DFT results

1. Ba4RhAsBr2 (space group P2/m): DFT (PBEsol) average electron effective mass 0.44 mₑ